DFT results

Task: estimate the DFT (PBEsol) result for hexagonal LiMg6B2 (P-6m2, #187).
Answer: compression modulus 48 GPa

Task: estimate the DFT (r2SCAN) result for tetragonal MnNi2Pt (P4/mmm, #123).
Answer: compression modulus 195 GPa

Q: What does r2SCAN+rVV10 give for SbAsTe3 (C2/m)?
A: The compression modulus is 26 GPa.

Q: What does DFT (r2SCAN) give for orthorhombic MoRe5B2 (Amm2, #38)?
A: The compression modulus is 378 GPa.